DFT results

We ran DFT-r2SCAN on Sc2AgAl9 (space group P4/mmm) and found that its C_abs/V of a small sphere in water (400–700 nm) is 9.0 μm²/μm³ and its C_abs/V of a small sphere in water (700–1350 nm) is 3.1 μm²/μm³.